Computed values

Calculations on TaF5 adsorbed on hydroxylated monoclinic HfO2(-111), with 2.3 terminal OH and 2.3 bridging OH per nm² (coverage 0.76 per nm², intact) with r2SCAN+rVV10 (remark: partly dissociated, with a bond stretched by over 18%; distant slab atoms move, so it may depend on the cell's size; a bond of the surface opens) yield a shortest bond from adsorbate F to surface Hf of 2.10 Å, a shortest bond from adsorbate Ta to surface O of 2.01 Å, a shortest hydrogen bond (O-H···F, from the surface's H to the acceptor) of 1.86 Å and a largest change in Ta-F bond length on adsorption of 0.352 Å.

Calculations on a complex of F on the O site and the H interstitial in alpha-quartz SiO₂ (P3₂21) (lowest-energy configuration for each charge state) with r2SCAN meta-GGA (remark: the pair may not be bound; not checked against measurements) yield a transition level above valence band (+2/0) of 2.08 eV, a pressure coefficient of the transition level's height above the valence band (+2/0) of 101 meV/GPa and a pressure coefficient of the transition level's depth below the conduction band (+2/0) of -8 meV/GPa.

Calculations on the gas-phase dissociative electron attachment e⁻ + Se(SiMe3)Cl → SeCl⁻ + SiMe3 with r2SCAN-D4//ωB97X-D3(BJ) (remark: not checked against measurements) yield a thermochemical threshold energy at 0 K of 0.89 eV.

Calculations on a Ga atom (bonded to 5 O; to 4 O without the defect; 2.53 Å from the defect) (the lower in coupling of 2 such) at interstitial H (charge -1; as a hydroxyl; nearest metals Ga at 2.5 Å, Ga at 2.5 Å, Ga at 2.8 Å, Ga at 2.9 Å and In at 3.0 Å) in InGaZnO₄ with an amorphous structure with HSE06 on r2SCAN geometries (remark: such values missed their lab check; a learned potential made the glass; metals trap two of the electrons, and in HSE06 such forms are almost never as stable as charge +1; includes a lasting rearrangement of the glass) yield a quadrupole coupling C_Q of ⁷¹Ga of 11.9 MHz.